Simulation summary

formula & space group & system & method & remark & result \\
\hline
hydroxylated (-111) surface of monoclinic HfO$_2$ with 2.3 terminal and 2.3 bridging OH groups per nm² & - & O atom (in C8H19N2OW; bonded to H and W, and to Hf of the surface) of the adsorbed product of the step O-W(NtBu)2(NMe2)* + H2O → O-W(NtBu)2(OH)* + HNMe2 (earlier: W(NtBu)2(NMe2)2 binds at O-H and loses NMe2 as HNMe2), adsorbed at a surface density of 0.76 × 10¹⁴ per cm² & HSE06 ΔSCF on r2SCAN+rVV10 geometries & not checked against measurements; the product may have lower forms & ΔE$_B$(O 1s) relative to O bound to 2 H in H$_2$O(g) -2.32 eV \\
amorphous In-Ga-Zn oxide (In:Ga:Zn = 2:3:1) & - & In atom (bonded to 5 O; to 6 O without the defect; 3.30 Å from the defect) at interstitial H (charge -1; as H on metal; nearest metals In at 1.9 Å, In at 2.0 Å, Ga at 2.7 Å, In at 3.1 Å and Zn at 3.2 Å) & DFT (r2SCAN) & such values missed their lab check, which had only other elements; a learned potential made the glass; usually not the lowest form at this charge; includes a lasting rearrangement of the glass & indium-115 quadrupolar coupling C_Q -197 MHz; EFG asymmetry parameter η 0.56 \\
SiCl$_4$ on Me-amd-precovered Co/Si-terminated CoSi(100) (3.2 Me-amd/nm²) & - & 1.56 nm² cell, Me-amd: N,N'-dimethylacetamidinate & optB88-vdW//rev-vdW-DF2 & the same calculation in rev-vdW-DF2 missed its lab check on clean surfaces; the layer has a lower arrangement that the search missed; the clean surface's cell may differ in width; it binds differently on the clean surface & adsorption energy difference from the bare surface (positive if weaker) 0.06 eV \\
gaseous LaCl3(NHMe2) & - & name: trichloro(dimethylamine)lanthanum & G0W0@ωB97X-D3(BJ)//ωB97X-D3(BJ) & not checked against measurements & E$_B$ of occupied level 1 (numbered from the HOMO, degenerate levels grouped) 10.9 eV; E$_B$ of occupied level 2 (numbered from the HOMO, degenerate levels grouped) 11.2 eV; E$_B$ of occupied level 3 (numbered from the HOMO, degenerate levels grouped) 11.6 eV; E$_B$ of occupied level 4 (numbered from the HOMO, degenerate levels grouped) 11.6 eV; E$_B$ of occupied level 5 (numbered from the HOMO, degenerate levels grouped) 11.7 eV; E$_B$ of occupied level 6 (numbered from the HOMO, degenerate levels grouped) 11.9 eV \\
reaction of HCl with AlCl₂(H₂O)–PH₂ (model compound for AlP) that cleaves the Al–P linkage in aqueous solution & - & 1 M pre-complexed etchant, +3 explicit H2O, new metal-ligand bond forms first & LC-ωPBE-D3(BJ)/SMD//B3LYP-D4 & this method missed its lab check; the metal has fewer neighbors than in many solids, so may react far more easily than its film; the metal may hold too few waters; ωB97M-V's barriers on metals are below measured ones & Gibbs free energy barrier at 25 °C (largest rise from the reactants or any preceding minimum) 52.4 kJ mol⁻¹; lg(k/s⁻¹) per bond from Eyring theory at 25 °C and c(preassociated etchant) = 1 mol/L 3.6 \\
polar orthorhombic (Pca21) Hf0.5Zr0.5O2 with N on 3.12% of the anion sites and compensating vacancies on 1.56% of the O sites & - & (001) film at 0% biaxial strain, one quasi-random Hf16Zr16O61N2 cell, uniform polarization reversal with oxygen crossing the cation planes, through Pbcm & DFT-LDA & not checked against measurements & polarisation switching barrier 166.3 meV per formula unit; energy of the switched state referenced to the as-built state, dopants staying on the same sites 17.0 meV per formula unit; spontaneous polarization P$_s$ (half the switched charge along c) 67.1 μC/cm2 \\
the aqueous equilibrium [Cu(C10H13N2O8)(H2O)]²⁻ ⇌ [Cu(C10H12N2O8)(H2O)]³⁻ + H⁺ & - & ligand, in any protonation state: ethylenediaminetetraacetate & PBE0-D3(BJ)/SMD//B3LYP-D4 with 12 explicit outer waters & the same calculation in ωB97M-V/SMD missed its lab check; the method's mean absolute error on like measurements is 2.2 log units & −log K$_a$ at 25 °C 7.8 \\
strontium interstitial in amorphous SiBCN with 8% hydrogen & - & averaged over cells with only the lowest-energy site of each counted & r2SCAN+rVV10 on r2SCAN geometries & not checked against measurements; the glass is a bond-switching model; the guest binds to a flaw of the glass in some cells; a charge between them is left out, as it didn't stay on the guest & (0/2+) charge transition level above the VBM 0.65 eV \\
wurtzite zinc oxide & P6$_3$mc & Mo-for-Zn substitution, N↑ − N↓ equivalent to 1 μB at q = +3 and 2 μB at q = +2 & r2SCAN + one-dimensional multiphonon theory with HSE06 coupling & other routes probably dominate; the repulsion is overstated; such values missed their lab check badly, and real capture can be far faster & direct nonradiative multiphonon hole capture cross section at T = 300 K, initial charge state +2 1.9e-24 cm² \\
Bi_6 cluster on the clean TaC(100) surface & - & prior to any reaction with the substrate & r2SCAN+rVV10 & this method missed its lab check & relative energy of the upright or heaped isomer with respect to the flat-lying isomer -0.08 eV \\
amorphous phase of WO$_3$ & - & one N2 molecule, lowest-energy interstitial site of one cell, centre 3.02 Å from the nearest pristine host atom, shortest contact with the host N···W 2.62 Å, static configuration & r2SCAN+rVV10 & a learned potential made the glass; its cells are open ones, with large voids & highest harmonic vibrational wavenumber of the guest in the rigid glass 2510 cm⁻¹; 2nd highest harmonic normal-mode frequency of the gas species with the glass network fixed 230 cm⁻¹; 3rd highest harmonic vibrational wavenumber of the guest in the rigid glass 180 cm⁻¹; rigid-host harmonic frequency ω of guest mode 4 (in descending order of frequency) 120 cm⁻¹; rigid-host harmonic frequency ω of guest mode 5 (in descending order of frequency) 80 cm⁻¹; rigid-host harmonic frequency ω of guest mode 6 (in descending order of frequency) 60 cm⁻¹ \\
amorphous In-Zn oxide (In:Zn = 5:1) & - & In atom (bonded to 5 O; to 6 O without the defect; 3.76 Å from the defect) at an O vacancy (charge +2; the missing O was bonded to 2 In and 1 Zn; nearest metals Zn at 2.1 Å, In at 2.5 Å, In at 2.5 Å, Zn at 2.6 Å and In at 3.4 Å) & LAK on r2SCAN geometries & such values missed their lab check, which had only other elements; a learned potential made the glass & indium-115 quadrupolar coupling C_Q 239 MHz \\
low-cristobalite SiO$_2$(101) carrying 4.9 single (Q³) SiOH groups per 100 Å² & - & reaction O-ZrI3* + H2O → O-ZrI2(OH)* + HI (co-reactant's ligand exchange; following O-H* + ZrI4 → O-ZrI3* + HI; the grafted Zr is bonded to one O and one OH of the surface), simulation box cross-sectional area: 1.63 nm2 & r2SCAN+rVV10 & - & final length of the Zr-O bond formed in the reaction 1.99 Å; final length of the H-O bond formed in the reaction 0.98 Å \\
cubic yttrium oxide & Ia-3 & Fe-for-Y substitution, charge -2, spin 3/2, on the Y site with 6 O at a mean 2.28 Å, about C1 symmetry, nucleus: Y with 6 O at 2.23 to 2.35 Å, 3.27 Å from the atom with the most spin & PBEsol on HSE06 geometries & - & Voronoi atomic spin population ρ -0.052 electrons \\
electron-impact cracking of NbFCl$_4$ gas to NbCl$_4$⁺ + F + 2e⁻ & - & - & CCSD(T)//ωB97X-D3(BJ) & not checked against measurements; some of this molecule's thresholds have a large triples correction & thermodynamic threshold (T = 0 K) 12.29 eV \\
dissociation of H from adsorbed BH$_2$OC(CH$_3$)(CHC(CH$_3$)(O)), leaving BHOC(CH$_3$)(CHC(CH$_3$)(O))* with H* also adsorbed, at Co(0001) & - & - & rev-vdW-DF2 & this method missed its lab check; a lower, chelated state may have been missed & barrier height from the adsorbed reactant to the transition state 0.18 eV \\
reactant complex of the gas-phase oxidative addition Ru(tmm)(CO)2 + H2S → RuH(tmm)(SH)(CO)2 & - & singlet; tmm: trimethylenemethane & ωB97M-V//ωB97X-D3(BJ) & not checked against measurements & enthalpy at 298 K with respect to the infinitely separated reactants -106.0 kJ mol⁻¹ \\
Si(110), with one H on each top Si atom & - & etch step (*Si)(*SiH)2Si• + Cl2(g) → (*Si)(*SiH)2SiCl + Cl(g) (the dangling bond taking Cl from Cl2), 1.25 nm² cell & RPBE//r2SCAN+rVV10 & r2SCAN+rVV10 missed its lab check on barriers; no saddle was found; other bonds change too; semilocal DFT tends to lower or remove radicals' barriers; the barrier from the intact adsorbed state is unknown & overall energy barrier (largest increase from any state to a subsequent one, including desorption) 1.47 eV \\
Ga$_2$O$_3$ (amorphous) & - & O atom (bonded to 3 Ga; to 4 Ga without the defect; 3.62 Å from the defect) at an O vacancy (charge +2; the missing O was bonded to 2 Ga; nearest metals Ga at 2.5 Å, Ga at 2.9 Å, Ga at 3.2 Å, Ga at 3.4 Å and Ga at 3.6 Å) & DFT (r2SCAN) & such values missed their lab check; a learned potential made the glass; includes a lasting rearrangement of the glass & nuclear quadrupole coupling constant C_Q of ¹⁷O 6.45 MHz; EFG asymmetry parameter η 0.36 \\
aqueous conversion of [Ce(C4H5O6)(H2O)6]²⁺ (square antiprismatic, doublet, ligand bound by 1 alcohol OH and 1 carboxyl O, protonated at alcohol O, carboxyl O and coordinated alcohol O) to [Ce(C4H5O6)(H2O)8]²⁺ (tricapped trigonal prismatic, doublet, ligand bound by 1 carboxyl O, protonated at alcohol O ×2 and carboxyl O) & - & balanced by liquid water; ligand, in any protonation state: L-tartrate & LC-ωPBE-D3(BJ)/SMD//B3LYP-D4 with no outer waters & not checked against measurements & standard Gibbs energy change (ΔG°, 25 °C) 23.3 kJ mol⁻¹ \\
theta-alumina & - & complex of a Ga-for-Al substitution and a N-for-O substitution, charge 0, spin 1/2, on the Al site with 4 O at a mean 1.77 Å and the O site with 3 Al at a mean 1.79 Å, about C1 symmetry, nucleus: O with 3 Al at 1.76 to 1.89 Å, 2.6 Å from the atom with the most spin & hybrid DFT (HSE06) & - & smallest-magnitude principal value of the ¹⁷O hyperfine tensor -12.5 MHz; intermediate-magnitude principal value of the ¹⁷O hyperfine tensor -12.6 MHz; ¹⁷O principal hyperfine coupling constant (largest in magnitude) -41.8 MHz; core contribution to the ¹⁷O Fermi contact term 7.70 MHz \\
isolated W_ad on Rh(111) with a 1/4 ML C adlayer & - & - & DFT (PBEsol) & the adatom is metastable, as it's lower once it enters or rearranges the surface; the added element's arrangement is assumed & minimum adatom–C distance in the ground-state adsorption geometry 1.96 Å; elevation above the unadsorbed surface's outermost atom at the energetically lowest site 0.91 Å; Bader charge at the preferred adsorption site 1.14 e; unsigned Hirshfeld spin moment of the adatom in its ground-state adsorption site 0.00 Bohr magnetons \\
CH$_3$C(O)CHC(CH$_2$)O* on Al/Cu-terminated θ-CuAl$_2$(101) & - & - & rev-vdW-DF2 & - & net adsorbate charge (Bader partitioning of the electron density) -1.86 e; work function change upon adsorption at one adsorbate per 1.41 nm² -0.59 eV; highest harmonic wavenumber of the adsorbate 3092 cm⁻¹ \\
gaseous Sb(SiMe3)Cl2 & - & name: dichloro(trimethylsilyl)antimony & ωB97M-V//ωB97X-D3(BJ) & - & proportion of Sb 5p character in the vertically ionised molecular orbital 47 %; proportion of Cl 3p character in the vertically ionised molecular orbital 19 %; proportion of Si 3p character in the vertically ionised molecular orbital 14 %; proportion of C 2p character in the vertically ionised molecular orbital 7 %; proportion of Sb 5s character in the vertically ionised molecular orbital 5 %; r.m.s. radius of the orbital that loses an electron on vertical ionisation 2.2 Å \\